Simulation summary

Crystal  Space group  Functional  Remark  Energy of mixing from Ca4Sb2Se and Ca4As2Se in the P-6m2 structure [meV/atom]
Ca4SbAsSe  P3m1, no. 156  SevenNet-0 (machine-learned potential)  doubtful: the cell and its end members may not have kept one structure  5.006